Simulation summary

According to r2SCAN+rVV10, a (100)-oriented surface of Ag₆SiO₄(SO₄) (I4₁/amd, tetragonal) has a surface energy γ of 0.7 J m⁻². According to r²SCAN, a (401̄)-oriented surface of thallium gallium oxide TlGa₃O₆ (Cm, monoclinic) (remark: perhaps lowered by a distortion) has a surface energy γ of 0.8 J m⁻².